Computed values

[DD-PBE0 on HSE06 geometries] alpha-alumina (space group R-3c), (C_Al + Ga_Al) complex, charge +3, spin 1, about C1 symmetry, nucleus: O with 4 Al at 1.89 to 2.05 Å, 4.49 Å from the atom with the most spin: ¹⁷O Fermi contact term = -18.4 MHz, uniaxial hyperfine constant b of the oxygen-17 nucleus (A∥ = a + 2b) = -17.4 MHz, electric quadrupole interaction constant eQV_zz/h of O-17 = -1.66 MHz, Voronoi spin population of the atom = 0.200 electrons
[r2SCAN on HSE06 geometries] monoclinic hafnium oxide, (Al_Hf + Ti_Hf) complex, charge 0, spin 1/2, about C1 symmetry, nucleus: O with 1 Ti at 1.89 Å and 2 Hf at 2.12 to 2.21 Å, 2.65 Å from the atom with the most spin (remark: a lower, rearranged state exists; in a test radical the isotropic part was over 25% off the all-electron value): ¹⁷O Fermi contact term = -12.1 MHz, uniaxial hyperfine constant b of the oxygen-17 nucleus (A∥ = a + 2b) = -9.33 MHz
[DD-PBE0 on HSE06 geometries] monoclinic zirconia (space group P21/c), (N_O + F_i) complex, charge -1, spin 1/2, on the O site with 3 Zr at a mean 2.09 Å, about C1 symmetry, nucleus: O with 4 Zr at 2.13 to 2.33 Å, 2.67 Å from the atom with the most spin (remark: this charge is never the stable one): ¹⁷O Fermi contact term = -13.0 MHz, uniaxial hyperfine constant b of the oxygen-17 nucleus (A∥ = a + 2b) = -3.91 MHz, electric quadrupole interaction constant eQV_zz/h of O-17 = -0.91 MHz, Voronoi spin population of the atom = 0.022 electrons